Calculations on rhombohedral LaAcMo2N6 (R3, no. 146) with DFT-r2SCAN yield a formation energy from the elements of -1.09 eV per atom.